Within r2SCANh, CuGeAsSe (Pca2₁, orthorhombic) is found to have a heat of formation of -0.21 eV per atom.
Within r²SCAN, LiNi9O10 (P-1) is found to have a heat of formation of -1.24 eV per atom.